r2SCAN+rVV10 gives 1T-VSe2 [P-3m1] (remark: has imaginary modes; without LO-TO splitting) a maximum zone-center phonon frequency (no LO-TO splitting) of 315 1/cm.